compound & system & method & remark & separation of cation layers 1 and 2 (layer 1 outermost, mean of the two faces) [angstrom] & separation of cation layers 2 and 3 (layer 1 outermost, mean of the two faces) [angstrom] & separation of cation layers 3 and 4 (layer 1 outermost, mean of the two faces) [angstrom] \\
\hline
free-standing (101) slab of monoclinic (P21/c) HfO$_2$ with 7 cation layers & zero adsorbate coverage & r2SCAN+rVV10 & not checked against measurements & 1.213 & 1.971 & 1.639 \\